Simulation summary

CuZnO2 in P42/mmc by r²SCAN+U -> net spin moment 0.00 Bohr magnetons per atom
trigonal SbSe in P-3m1, no. 164 by rev-vdW-DF2 -> net spin moment 0.00 Bohr magnetons per atom
monoclinic MgAlBO6C in P2/c, no. 13 by r²SCAN+rVV10 -> net spin moment 0.00 Bohr magnetons per atom
LiIn4P3Te2 in I-4m2 by r²SCAN+rVV10 -> net spin moment 0.00 Bohr magnetons per atom